Task: estimate the ωB97M-V/SMD//B3LYP-D4 with no outer waters result for [Rh(C6H5N3)(OH)(H2O)4]²⁺(aq) (octahedral, singlet, ligand bound by 1 ring N, protonated at ring N; ligand, in any protonation state: benzotriazole).
Answer: Rh IAO atomic charge 1.35 e, intrinsic atomic orbital charge on the benzotriazole ligand 0.34 e, IAO charge on the hydroxide ligand -0.52 e, mean net charge per inner-sphere water molecule in the intrinsic atomic orbital basis 0.21 e and max q_IAO(H) 0.450 e

Task: estimate the ωB97M-V/SMD//B3LYP-D4 with no outer waters result for aqueous-phase [Rh(C2H3N3)(H2O)5]3+ (octahedral, singlet, ligand bound by 1 ring N, protonated at ring N; ligand, in any protonation state: 1,2,4-triazole).
Answer: Rh IAO atomic charge 1.39 e, intrinsic atomic orbital charge on the 1,2,4-triazole ligand 0.42 e, mean net charge per inner-sphere water molecule in the intrinsic atomic orbital basis 0.24 e and max q_IAO(H) 0.456 e

Q: What does ωB97M-V/SMD//B3LYP-D4 with no outer waters give for aqueous [Rh(SO4)(H2O)5]⁺ (octahedral, singlet, ligand bound by 1 sulfuryl O; ligand, in any protonation state: sulfate)?
A: The Rh IAO atomic charge is 1.41 e, the intrinsic atomic orbital (IAO) charge of the SO4 ligand is -1.43 e, the mean net charge per inner-sphere water molecule in the intrinsic atomic orbital basis is 0.20 e and the max q_IAO(H) is 0.453 e.